Computed values

compound  symmetry  case  method  calculated band gap [eV]  lab value
CN  Pnnm  (010) surface plane, 13.2 Å thick film  TASK  0.0  -
Nb₆Ru₇  R-3m  (10-11) surface plane, 4.4 Å thick film  HSE06 hybrid DFT  0.0  -
In₃Al₂P₂As₃  Cm  -  PBE0  2.0  -
zinc-blende cobalt mononitride  -  -  TM  0.0  -
Zr6C2N  P42/mnm  (100) surface, 10.8 Å film  HISS  0.0  -
Au₂AgZn  P4/mmm  (110) surface plane, 10.4 Å thick film  HSE12s  0.0  -
Ti₅Rh₄Pd  P4/mmm  (101) surface plane, 11.5 Å thick film  HISS  0.0  -
WIr₃Co₂  -  thin (110)-oriented layer, film thickness ~8 Å, plane indexed on the ordered lattice, Cu replacing the outermost Co atoms  HSE06 hybrid DFT  0.0  -
Ta₂InSe₂S₂  Imm2  (100) surface plane, 8.5 Å thick film  HSE06 hybrid DFT  0.0  -
BaHfAu2Ga2  P-6m2  (11-20) surface, 8.9 Å film  DFT (PBEsol)  0.0  -
Zr3Pt2AuAl3  P-62m  (10-10) surface, 11.8 Å film  HSE12s  0.0  -
RbAuTe  P6₃/mmc  (11-20) surface plane, 4.7 Å thick film  HSE12s  2.0  -
HfNb₂Mo₈  C2/m  (100) surface plane, 7.8 Å thick film  r2SCAN meta-GGA  0.0  -
K₅AuP₂  R-3m  (11-20) surface plane, 5.6 Å thick film  HSE06 hybrid DFT  0.2  -
PdAu₂Sn₆  C2/m  (100) surface plane, 15.1 Å thick film  DFT (PBEsol)  0.0  -
beryllium monoxide (BeO)  P6₃/m  (0001) surface plane, 5.5 Å thick film  HSE06 hybrid DFT  7.4  bulk BeO (P63mc): band gap 10.6 eV
Ba₃Sr  Cmcm  (001) surface plane, 6.8 Å thick film  HSE12s  0.0  -
Li₅AgCu  Imm2  -  HSE12  0.0  -
AgIBr₂  C2/m  (100) surface plane, 7.4 Å thick film  r2SCAN+D4  1.0  -
Zr6ON3  R3  -  MS1  0.0  -
RuIn3  -  (100) film, about 7 Å thick, with Cd for the outermost In  HSE06 hybrid DFT  0.0  -
W₂Pd₁₂InGa  I4/mmm  -  DFT (PBEsol)  0.0  -
Sc₅BiSe₄  Immm  (100) surface plane, 7.8 Å thick film  HSE06 hybrid DFT  0.0  -
orthorhombic-I zirconium(IV) oxide  -  -  HISS  6.3  ZrO2 (phase not stated): band gap 5.8 eV
La₂Cu₂Ga  P4/mbm  (101) surface plane, 7.0 Å thick film  WC  0.0  -
Mg₇HgS₂Te₆  Pm  -  r2SCAN0  2.9  -
InAl₂NP₂  Imm2  (100) surface plane, 9.4 Å thick film  r2SCAN meta-GGA  1.8  -
HgGePAs  Cc  -  HSE06 hybrid DFT  0.3  -
Cd2SSe  I-42d  (110) surface, 8.4 Å film  HISS  2.8  -
Ni5AlSe2  I4/mmm  sheet, 3 layers  HSE06+D3(BJ)  0.0  -
ZrOTe  P4/nmm  -  HSE06+D3  1.3  -
HgInPSe  R3m  (11-20) surface plane, 8.4 Å thick film  HSE06 hybrid DFT  1.7  -